Q: What does PBEsol give for a Be4CuSc(131) slab (Cmmm, orthorhombic)?
A: The work function is 4.30 eV.

Task: estimate the r²SCAN result for the (100) surface of LiMnN2 (I-42d).
Answer: work function 5.32 eV

Task: estimate the r²SCAN result for a modified-fluorite RuO2(111) slab.
Answer: work function 5.67 eV
Experimentally, RuO2 (P42/mnm) has a work function of 5 eV.

Q: What does r²SCAN give for a FeMnTiSi(110) slab (F-43m, cubic)?
A: The work function is 4.46 eV.

Task: estimate the r²SCAN result for a Hf2YN3(112) slab (I4/mmm, tetragonal).
Answer: work function 2.16 eV

Task: estimate the r2SCAN+rVV10 result for a Bi2Y3Ca3Se4(01-13) slab (P-3m1, trigonal).
Answer: work function 2.78 eV

Task: estimate the r2SCAN+rVV10 result for the (021) surface of ScPtAl (Cmcm).
Answer: work function 3.52 eV

Q: What does r²SCAN give for an AlIrRuTi(110) slab (F-43m, cubic)?
A: The work function is 4.61 eV.

Task: estimate the r²SCAN result for a half-Heusler FeTiSb(100) slab.
Answer: work function 3.31 eV

Task: estimate the r²SCAN result for the (120) surface of ErWB4 (Pbam).
Answer: work function 3.94 eV

Q: What does PBEsol give for a ScMo2C2H(010) slab (Immm, orthorhombic)?
A: The work function is 2.07 eV.

Task: estimate the r²SCAN result for a Heusler GaPd2Li(331) slab.
Answer: work function 3.93 eV

Q: What does r²SCAN give for a NiCaC(102) slab (P4_2/mmc, tetragonal)?
A: The work function is 3.32 eV.

Q: What does r2SCAN+rVV10 give for the (211) surface of Sn4S5 (I4/m)?
A: The work function is 4.32 eV.

Q: What does r²SCAN give for an Au5Sc6(012) slab (Immm, orthorhombic)?
A: The work function is 3.18 eV.

Task: estimate the r2SCAN+rVV10 result for the (010) surface of NbO2 (P21/c).
Answer: work function 4.69 eV

Q: What does r²SCAN give for a W3Ta2Si10(20-3) slab (C2/m, monoclinic)?
A: The work function is 4.35 eV.

Q: What does r²SCAN give for the (021) surface of Re2RhB (Cmcm)?
A: The work function is 5.00 eV.

Q: What does PBEsol give for a NbDyB4(10-13) slab (P6/mmm, hexagonal)?
A: The work function is 3.28 eV.

Q: What does r2SCAN+rVV10 give for a SnNi2Sc2Te(112) slab (P-4m2, tetragonal) (nonmagnetic calculation)?
A: The work function is 3.91 eV.

Task: estimate the r²SCAN result for the (101) surface of Mg5Hg2Ga (I4/mcm).
Answer: work function 3.81 eV

Q: What does r²SCAN give for a CaLiO(110) slab (P4/nmm, tetragonal)?
A: The work function is 2.32 eV.

Task: estimate the r²SCAN result for a ZrGeSi(130) slab (Cmcm, orthorhombic).
Answer: work function 4.17 eV

Q: What does r²SCAN give for the (20-23) surface of delta′-NbN (P63/mmc)?
A: The work function is 3.48 eV.
In experiments on NbN (phase not stated), the work function is 3.92 eV.